Simulation summary

According to DFT-HSE06, Hf_Zr–Y_Zr in monoclinic zirconium dioxide (space group P21/c) (charge +1, spin 1, about C1 symmetry, nucleus: O with 2 Zr at 2.12 to 2.14 Å, 1 O at 2.26 Å and 1 Y at 2.26 Å, 2.65 Å from the atom with the most spin) has an isotropic hyperfine parameter a for ¹⁷O of -33.0 MHz, a ¹⁷O dipolar hyperfine coupling T (A∥ = a_iso + 2T) of -38.1 MHz, a CQ(¹⁷O) of -8.72 MHz, an EFG asymmetry parameter η of 0.17, a ∫(ρ↑ − ρ↓) dV over the atom's Voronoi cell of 0.487 electrons and a s-projected spin magnetization within the atom's PAW sphere of 0.011 electrons.
According to DFT-HSE06, Mn_Hf in tetragonal hafnium orthosilicate (space group I41/amd) (charge +2, spin 5/2, about Cs symmetry, nucleus: O with 1 Si at 1.64 Å and 1 Hf at 2.15 Å, 2.83 Å from the atom with the most spin, mean of 2 alike) has an isotropic hyperfine parameter a for ¹⁷O of -12.3 MHz, a ¹⁷O dipolar hyperfine coupling T (A∥ = a_iso + 2T) of -20.5 MHz, a CQ(¹⁷O) of -9.97 MHz, an EFG asymmetry parameter η of 0.79, a ∫(ρ↑ − ρ↓) dV over the atom's Voronoi cell of 0.633 electrons and a s-projected spin magnetization within the atom's PAW sphere of 0.012 electrons.
At the PBEsol on HSE06 geometries level, Lu_Hf–Cu_i in monoclinic hafnia (space group P21/c) (charge +1, spin 1/2, about C1 symmetry, nucleus: O with 1 Cu at 1.91 Å, 2 Hf at 2.11 to 2.18 Å and 1 Lu at 2.25 Å, 1.91 Å from the atom with the most spin) shows an isotropic hyperfine parameter a for ¹⁷O of -33.6 MHz, a ¹⁷O dipolar hyperfine coupling T (A∥ = a_iso + 2T) of -18.8 MHz, a CQ(¹⁷O) of -4.07 MHz and a ∫(ρ↑ − ρ↓) dV over the atom's Voronoi cell of 0.114 electrons.
According to DFT-HSE06, Tc_Ti in tetragonal STO (space group I4/mcm) (charge +1, spin 1, about C1 symmetry, nucleus: O with 1 Tc at 1.97 Å, 1 Ti at 1.99 Å and 2 Sr at 2.69 to 2.70 Å, 1.97 Å from the atom with the most spin) (remark: some of the distortion may be the host's own) has an isotropic hyperfine parameter a for ¹⁷O of -1.68 MHz, a ¹⁷O dipolar hyperfine coupling T (A∥ = a_iso + 2T) of 4.43 MHz, a CQ(¹⁷O) of -3.62 MHz, an EFG asymmetry parameter η of 0.01, a ∫(ρ↑ − ρ↓) dV over the atom's Voronoi cell of 0.109 electrons and a s-projected spin magnetization within the atom's PAW sphere of 0.001 electrons.
At the PBEsol on HSE06 geometries level, Rh_Al in α-aluminum oxide (space group R-3c) (charge +2, spin 1, about C1 symmetry, nucleus: O with 3 Al at 1.89 to 2.06 Å and 1 Rh at 1.90 Å, 1.9 Å from the atom with the most spin) shows an isotropic hyperfine parameter a for ¹⁷O of -4.17 MHz, a ¹⁷O dipolar hyperfine coupling T (A∥ = a_iso + 2T) of -13.4 MHz, a CQ(¹⁷O) of -4.27 MHz and a ∫(ρ↑ − ρ↓) dV over the atom's Voronoi cell of 0.164 electrons.
According to r2SCAN on HSE06 geometries, Pt_Ga in β-gallium(III) oxide (charge 0, spin 1/2, on the Ga site with 6 O at a mean 2.00 Å, about C1 symmetry, nucleus: O with 2 Ga at 1.81 to 1.89 Å and 1 Pt at 2.23 Å, 2.23 Å from the atom with the most spin) (remark: in a test radical the isotropic part was over 25% off the all-electron value) has an isotropic hyperfine parameter a for ¹⁷O of -123 MHz and a ¹⁷O dipolar hyperfine coupling T (A∥ = a_iso + 2T) of -26.7 MHz.
According to DFT-HSE06, Al on Hf's site next to W on Hf's site in HfZrO4 (space group Pc) (polar orthorhombic phase, Hf and Zr in alternate (001) planes, charge -1, spin 1, about C1 symmetry, nucleus: O with 1 W at 2.06 Å, 1 Hf at 2.13 Å and 1 Zr at 2.14 Å, 2.06 Å from the atom with the most spin) has an isotropic hyperfine parameter a for ¹⁷O of 2.48 MHz, a ¹⁷O dipolar hyperfine coupling T (A∥ = a_iso + 2T) of 2.41 MHz, a CQ(¹⁷O) of 2.71 MHz, an EFG asymmetry parameter η of 0.84, a ∫(ρ↑ − ρ↓) dV over the atom's Voronoi cell of 0.078 electrons and a s-projected spin magnetization within the atom's PAW sphere of -0.001 electrons.
According to r2SCAN on HSE06 geometries, C_O–Sn_In in bixbyite indium(III) oxide (charge 0, spin 1/2, on the In site with 6 O at a mean 2.18 Å, about C1 symmetry, nucleus: O with 1 Sn at 2.16 Å and 3 In at 2.16 to 2.29 Å, 2.88 Å from the atom with the most spin) (remark: in a test radical the isotropic part was over 25% off the all-electron value) has an isotropic hyperfine parameter a for ¹⁷O of -27.6 MHz and a ¹⁷O dipolar hyperfine coupling T (A∥ = a_iso + 2T) of -9.22 MHz.
According to DFT-HSE06, Ti_Mg–V_Mg in cubic magnesia (space group Fm-3m) (charge -2, spin 1, about C2v symmetry, nucleus: O with 6 Mg at 2.09 to 2.11 Å, 4.65 Å from the atom with the most spin, mean of 4 alike) has an isotropic hyperfine parameter a for ¹⁷O of -0.43 MHz, a ¹⁷O dipolar hyperfine coupling T (A∥ = a_iso + 2T) of -0.13 MHz, a CQ(¹⁷O) of -0.09 MHz and a ∫(ρ↑ − ρ↓) dV over the atom's Voronoi cell of 0.001 electrons.
According to PBEsol on HSE06 geometries, Al_Y–O_i in cubic yttria (space group Ia-3) (charge +1, spin 1/2, on the Y site with 6 O at a mean 2.28 Å, about C1 symmetry, nucleus: O with 1 Al at 1.94 Å and 3 Y at 2.33 to 2.51 Å, 3.04 Å from the atom with the most spin) (remark: this charge is never the stable one) has an isotropic hyperfine parameter a for ¹⁷O of -1.73 MHz, a ¹⁷O dipolar hyperfine coupling T (A∥ = a_iso + 2T) of -4.63 MHz, a CQ(¹⁷O) of -1.89 MHz and a ∫(ρ↑ − ρ↓) dV over the atom's Voronoi cell of 0.028 electrons.
At the DFT-HSE06 level, Re_Si in α-quartz silicon dioxide (space group P3221) (charge 0, spin 1/2, about C2 symmetry, nucleus: O with 1 Si at 1.62 Å and 1 Re at 1.89 Å, 1.89 Å from the atom with the most spin, mean of 2 alike) shows an isotropic hyperfine parameter a for ¹⁷O of -1.85 MHz, a ¹⁷O dipolar hyperfine coupling T (A∥ = a_iso + 2T) of -11.6 MHz, a CQ(¹⁷O) of -4.72 MHz, an EFG asymmetry parameter η of 0.35, a ∫(ρ↑ − ρ↓) dV over the atom's Voronoi cell of 0.066 electrons and a p-orbital spin population in the atom's PAW sphere of 0.035 electrons.
According to DD-PBE0 on HSE06 geometries, N_O–Y_Ge in α-quartz germania (space group P3121) (charge 0, spin 1, about C1 symmetry, nucleus: O with 2 Ge at 1.74 Å, 3.03 Å from the atom with the most spin) has an isotropic hyperfine parameter a for ¹⁷O of -4.04 MHz, a ¹⁷O dipolar hyperfine coupling T (A∥ = a_iso + 2T) of -1.02 MHz, a CQ(¹⁷O) of -7.68 MHz and a ∫(ρ↑ − ρ↓) dV over the atom's Voronoi cell of 0.011 electrons.
At the DD-PBE0 on HSE06 geometries level, N_O–S_O in zincite (zinc(II) oxide) (charge 0, spin 1/2, about Cs symmetry, nucleus: O with 4 Zn at 1.96 to 1.98 Å, 6.26 Å from the atom with the most spin, mean of 2 alike) shows an isotropic hyperfine parameter a for ¹⁷O of -2.08 MHz, a ¹⁷O dipolar hyperfine coupling T (A∥ = a_iso + 2T) of -1.19 MHz, a CQ(¹⁷O) of -0.72 MHz and a ∫(ρ↑ − ρ↓) dV over the atom's Voronoi cell of 0.007 electrons.
According to DD-PBE0 on HSE06 geometries, Nb_Sn–Zn_Sn in rutile stannic oxide (space group P42/mnm) (charge +1, spin 1, about C1 symmetry, nucleus: O with 2 Sn at 2.15 to 2.17 Å and 1 Zn at 2.32 Å, with the most spin) has an isotropic hyperfine parameter a for ¹⁷O of -25.0 MHz, a ¹⁷O dipolar hyperfine coupling T (A∥ = a_iso + 2T) of -67.2 MHz, a CQ(¹⁷O) of -14.2 MHz and a ∫(ρ↑ − ρ↓) dV over the atom's Voronoi cell of 0.930 electrons.